Formula, Space group, Theory, Remark, Result
Sr2GdTaO6, "P21/c, no. 14", r2SCAN, the magnetic order is undecided, net spin moment 0.70 μ_B/atom
CrVO3F, "Amm2, no. 38", r²SCAN+U, -, atomic volume 10.3 A^3/atom
NaAgOs2O6, C2/c, r2SCAN, -, enthalpy of formation -1.09 eV/atom
YPd2Ge2(001), "I4/mmm, no. 139", r2SCAN, -, surface energy per unit area 1.35 J m-2
Ho2LuScS6, "R3, no. 146", r²SCAN+rVV10, -, atomic volume 24.2 A^3/atom
SiNBr, "Iba2, no. 45", r2SCAN, -, enthalpy of formation -1.12 eV/atom
ZnCo2Ti3N3, "P4/mmm, no. 123", r2SCAN, -, crystallographic density Dx 6.66 g/cm^3; E_compound − E_competing phases 61 meV/atom; atomisation energy per atom 5.61 eV/atom; N(EF) 0.33 per eV per atom
TiPt, "Pnma, no. 62", r2SCAN, -, crystallographic density Dx 12.50 g/cm^3; E_compound − E_competing phases -57 meV/atom; N(EF) 0.56 per eV per atom